## CH3-terminated amorphous SiO2 (4.1 Si-CH3 nm⁻²), surface Si atom (bonded to 3 O, and to O of the adsorbate; 1.5 Å below the adsorbate-free surface's top heavy atom) beside reacted O3 (split into CH3O (with CH3 from the slab, with no bond to the surface) and O2 (on C and Si)), coverage 0.69 per nm²
r2SCAN+rVV10 results
remark: one small patch, and a learned potential made the glass; other products may be lower
distance from Si to its nearest bonded O neighbour: 1.61 Å
largest bonded Si–O distance: 1.66 Å
substrate–adsorbate bond distance d(Si–O): 1.66 Å